DFT results

r2SCAN+rVV10 gives Rb2Ba3Au18 in R-3m a formation energy from the elements of -0.4 eV/atom.
r²SCAN predicts that Lu1 Nb4 O8 in P-6m2 has a formation energy from the elements of -2.9 eV/atom.
r²SCAN gives B1 Li1 S4 Zn2 in I-42m a shear elastic modulus of 38 GPa and a modulus of elasticity in tension of 98 GPa.
r²SCAN predicts that Sc7Ga(AsO4)8 in C2/m has a crystallographic density D<sub>x</sub> of 4.13 g/cm³, a formation energy ΔE<sub>cp</sub> relative to the most competing phases of 41 meV atom⁻¹ and a cohesive energy of 5.35 eV/atom.
r²SCAN predicts that Ag2Al in P4/nmm has a formation energy from the elements of 0.0 eV/atom.
r²SCAN predicts that F1 Ga1 in P4/nmm has a volume of 16 A^3/atom.
r²SCAN predicts that B30 Ca5 Si4 in Amm2 has a formation energy from the elements of -0.4 eV/atom.
the study of doping limits (r2SCAN+rVV10, against HSE06's band edges) predicts that CaSnTe2 in I41/amd has a p-type dopability limit above the valence band edge of -0.57 eV and an E<sub>C</sub> − E<sub>F</sub> at the n-type doping limit of 0.61 eV.
r²SCAN gives RbAcSiO4 in Pnma an incompressibility of 92 GPa.
r²SCAN predicts that Al1 N1 O3 Re1 Zn1 in P-4m2 has a crystallographic density D<sub>x</sub> of 7.92 g/cm³, a formation energy ΔE<sub>cp</sub> relative to the most competing phases of -28 meV atom⁻¹ and a cohesive energy of 5.61 eV/atom.
r2SCAN+rVV10 predicts that HgCd in P63/mmc has a magnetic moment per atom of 0.0 Bohr magnetons per atom.
r²SCAN gives Ga2 Pt3 Si4 in I4/mmm an incompressibility of 156 GPa.
r2SCAN+rVV10 predicts that Cs2 S3 Y2 in R-3m has a magnetic moment per atom of 0.0 Bohr magnetons per atom.
r²SCAN gives H2 O1 Zn1(100) in P2<sub>1</sub>3 a surface energy of 0.2 J/m^2.
r2SCAN+rVV10 gives Ga6 Hf1 In1 Ni6 in R-3m a shear elastic modulus of 60 GPa and a modulus of elasticity in tension of 158 GPa.
r²SCAN gives Ta12N12H in P-6m2 (no spin) a crystallographic density D<sub>x</sub> of 14.89 g/cm³, a cohesive energy of 7.45 eV/atom and a DOS at the Fermi level of 0.074 per eV per atom.
r2SCAN+U+rVV10 predicts that NaNi2CoO4 in P21/m has an incompressibility of 180 GPa.
r2SCAN+rVV10, with faces that a learned potential relaxed and DFT didn't predicts that NaZn3GaSe5 in P212121 has a formation energy of a 5 nm nanoparticle from MLIP-relaxed slabs (no DFT relaxation) of -0.771 eV/atom.
r²SCAN gives Al8 Ga1 N9 in P3m1 a crystallographic density D<sub>x</sub> of 3.61 g/cm³, a formation energy ΔE<sub>cp</sub> relative to the most competing phases of 3 meV atom⁻¹ and a cohesive energy of 5.67 eV/atom.
r²SCAN gives Ag3 P6 Sn5 in R3m a volume of 21 A^3/atom.
r²SCAN gives YNi4B in P6/mmm a magnetic moment per atom of 0.0 Bohr magnetons per atom.
r2SCAN+rVV10 gives Cs2Be17NiHf18SnTe17 in C2 an average surface energy γ<sub>avg</sub> of the Wulff particle of 0.35 J/m^2, a Wulff area ratio A<sub>hkl</sub>/A<sub>total</sub> for the dominant form of 74 %, a flatness of the equilibrium crystal shape of 6.7, an elongation of the crystal's equilibrium form of 1.02, a Wadell sphericity of the Wulff polyhedron of 0.55 and a 5 nm particle formation energy of -0.517 eV/atom.
HSE06+D3 predicts that As1 P3 S6 in P-1 has a computed band-gap energy of 2.9 eV.
r²SCAN predicts that Ag4 Ga4 Mg7 Pb1 Se16 in P-4 has an electronic dielectric permittivity ε<sub>el</sub> (r2SCAN meta-GGA) of 5.83.